compound & space group & system & functional & remark & result & measured \\
\hline
CaPO3F·2H2O & P-1, No. 2 & electrons as charge carriers & r2SCAN + SOC & - & S (300 K, doping 1e+18 cm⁻³) -412 μV K⁻¹; S (300 K, doping 1e+19 cm⁻³) -221 μV K⁻¹; S (300 K, doping 1e+20 cm⁻³) -72 μV K⁻¹ & - \\
FeScIn2O6 & R3, No. 146 & - & r2SCAN+U and HSE06 & - & high-frequency dielectric constant 4.45; ionic permittivity 11.9; RI 2.11; optical anisotropy Δn 0.071; electronic zero-frequency reflectivity R(0) 0.127; electronic dipole polarizability 15.1 Å³ per formula unit & - \\
LuVO3 & Pnma & - & r2SCAN+U & - & ∂P_a/∂T at constant strain at 300 K 4.0 MPa/K; thermal pressure coefficient along the b axis at 300 K 4.2 MPa/K; c-axis thermal pressure coefficient at 300 K 4.8 MPa/K & - \\
NdBi2O4I & P4/mmm & at 300 K & r²SCAN & - & lattice thermal conductivity along the a axis 7.2 W/(m K); b-axis lattice thermal conductivity 7.2 W/(m K); lattice thermal conductivity κ_l in the c direction 1.5 W/(m K) & - \\
Ca3CoScO6 & R-3c, No. 167 & - & HSE06 & - & high-frequency dielectric constant 4.05; RI 2.01; optical anisotropy Δn 0.170; electronic zero-frequency reflectivity R(0) 0.113; electronic dipole polarizability 15.3 Å³ per formula unit & - \\
CuAu2PS4 & P1 & - & r²SCAN & - & static k value 10.1 & - \\
ordered Mg0.75Zn0.25O & Pmmm, No. 47 & free holes & r2SCAN + SOC & - & peak τ-scaled power factor σS²/τ at 300 K 14 ×10¹⁰ W/(m K² s); peak τ-scaled power factor σS²/τ at 600 K 39 ×10¹⁰ W/(m K² s); peak τ-scaled power factor σS²/τ at 900 K 59 ×10¹⁰ W/(m K² s) & - \\
ZnGeF6 & R-3 & electrons & HSE06 + SOC & - & S (600 K, doping 1e+18 cm⁻³) -502 μV K⁻¹; S (600 K, doping 1e+19 cm⁻³) -306 μV K⁻¹; S (600 K, doping 1e+20 cm⁻³) -130 μV K⁻¹ & - \\
BiSiSe3 & R-3, No. 148 & T = 300 K & r2SCAN+rVV10 & - & median heat-carrier MFP 60 nm; median group velocity v_g of the heat carriers 1.8 km/s; median τ of heat-carrying phonons 32 ps & - \\
LaPdHg & P-62m, No. 189 & - & r²SCAN & - & electron-phonon coupling strength 0.53; percentage of the electron-phonon coupling constant λ from the three lowest branches 18 %; superconducting transition temperature 0.88 K; T_c (anisotropic) 0.91 K; McMillan T_c 0.99 K; superconducting transition temperature from the Allen–Dynes formula 1.0 K & - \\
Ta2Ir2GaSb & I-42d, No. 122 & - & r²SCAN & signs depend on the cell's orientation & electro-optic coefficient r41 1.66 pm/V; electro-optic coefficient r63 1.59 pm/V & - \\
Ca2RuSbO6 & P2_1/c, No. 14 & T = 300 K & r²SCAN & - & ω at 50% κ_ph accumulation (100 nm grains) 94 cm⁻¹; ω at 90% κ_ph accumulation (100 nm grains) 246 cm⁻¹ & - \\
TaPt3 & Pmmn, No. 59 & - & r²SCAN & - & Δ_SC 0.075 meV; London magnetic penetration depth 63 nm; coherence length ξ 810 nm; phonon-enhanced Sommerfeld coefficient 6.6 mJ/(K² mol of formula units); N_↑(E_F) + N_↓(E_F) 0.49 per eV per atom; plasma frequency ω_p 3.8 eV & - \\
SrMnP2O7 & P2_1/c, No. 14 & T = 300 K & r2SCAN+U & - & phonon frequency at which cumulative κ_lat reaches 50% of the total 52 cm⁻¹; phonon frequency at which cumulative κ_lat reaches 90% of the total 135 cm⁻¹ & - \\
AgIn2AsS2 & I-4m2 & - & r2SCAN+rVV10 & - & pressure dependence ∂ν_i/∂P of the highest-frequency vibration 6.0 cm-1/GPa; Grüneisen parameter γ_i of the highest-wavenumber mode 1.22; minimum of −∂ln ω_i/∂ln V over modes with ω_i ≥ 50 cm-1 1.12; K_0 61 GPa & - \\
RbUO3Cl & P2_1/m, No. 11 & T = 300 K & r²SCAN & - & median heat-carrier MFP 2.9 nm; median group velocity v_g of the heat carriers 1.8 km/s; median τ of heat-carrying phonons 1.8 ps & - \\
ErNi4As2 & P4_2/mnm, No. 136 & - & r²SCAN & - & intrinsic resistivity at 300 K 38.0 μΩ·cm & - \\
Ba3GaN3 & P6_3/m, No. 176 & T = 300 K & r²SCAN & - & third- to second-order force ratio F_3/F_2 in percent at classical thermal displacements 21; four-phonon share of heat-carrying phonon scattering in per cent 10; 100 × κ_C/(κ_P + κ_C) 10 & - \\
Cs2Se3 & Cmc2_1, No. 36 & - & HSE06 + SOC & - & Seebeck coefficient α at 900 K without doping -876 μV K⁻¹ & - \\
D88 Ti5Si3 & - & - & r²SCAN & - & intrinsic resistivity at 300 K 46.0 μΩ·cm & resistivity = 54.9 μΩ cm \\
RbPb2Br5 & I4/mcm, No. 140 & - & r2SCAN+rVV10 & - & Rb root mean square displacement (1D RMSD) at 298 K 0.163 angstrom; Pb root mean square displacement (1D RMSD) at 298 K 0.155 angstrom; Br root mean square displacement (1D RMSD) at 298 K 0.146 angstrom & - \\
MgInCrO4 & P4122 & at 600 K & r2SCAN+U & - & lattice thermal conductivity along the a axis 9.3 W/(m K); b-axis lattice thermal conductivity 9.3 W/(m K); lattice thermal conductivity κ_l in the c direction 10 W/(m K) & - \\
CoTiV4O12 & C2 & - & r2SCAN+U and HSE06 & - & elastic stiffness C44 42.6 GPa; elastic stiffness C55 33.7 GPa; elastic stiffness C66 46.4 GPa; elastic stiffness C15 -4.3 GPa; elastic stiffness C25 -21.9 GPa; elastic stiffness C35 -18.2 GPa & - \\
MgMnF4 & P2_1/c, No. 14 & - & r2SCAN+U & - & volume per atom 12.0 Å^3/atom & - \\
LaAu2(SO4)4 & C2/m, No. 12 & T = 600 K & r²SCAN & - & phonon frequency at which cumulative κ_lat reaches 50% of the total 42 cm⁻¹; phonon frequency at which cumulative κ_lat reaches 90% of the total 401 cm⁻¹ & - \\
chalcopyrite CuAlSe2 & - & free holes & HSE06 + SOC & - & (PF/τ)_max (300 K, abs(S) ≥ 100 μV/K) 9.9 ×10¹⁰ W/(m K² s) & - \\
PtSeS & P3m1, No. 156 & - & r2SCAN+rVV10 and r2SCAN & - & mean ε_∞ 18.82 & - \\
SrBiO(AsO4) & P-1, No. 2 & T = 300 K & r²SCAN & - & phonon thermal conductivity in the a direction inside one 100 nm grain 2.2 W/(m K); grain-interior phonon thermal conductivity parallel to b at 100 nm grain size 2.0 W/(m K); lattice thermal conductivity along the c axis within a single 100 nm grain 2.4 W/(m K) & - \\
V4SiSe4S4 & F-43m, No. 216 & - & r2SCAN+U and PBEsol+U & - & highest longitudinal-optic (LO) polar mode frequency 420 cm⁻¹ & - \\
MoSiP3O11 & R-3c, No. 167 & T = 600 K & r2SCAN+U & - & ω at 50% κ_ph accumulation (100 nm grains) 54 cm⁻¹; ω at 90% κ_ph accumulation (100 nm grains) 278 cm⁻¹ & - \\
CaMg2ZnF8 & Cmmm, No. 65 & - & r²SCAN & - & square root of the a-axis mean-square displacement of Ca at 298 K 0.109 angstrom; rms displacement of Ca along the b axis at 298 K 0.085 angstrom; rms vibrational amplitude of calcium in the c direction at 298 K 0.077 angstrom; square root of the a-axis mean-square displacement of Mg at 298 K 0.081 angstrom; rms displacement of Mg along the b axis at 298 K 0.094 angstrom; rms vibrational amplitude of magnesium in the c direction at 298 K 0.080 angstrom & - \\
BiMgO3 & Pnma, No. 62 & - & HSE06 + SOC & - & Seebeck coefficient α at 300 K without doping 7 μV K⁻¹; Seebeck coefficient α at 600 K without doping 9 μV K⁻¹; Seebeck coefficient α at 900 K without doping 10 μV K⁻¹ & - \\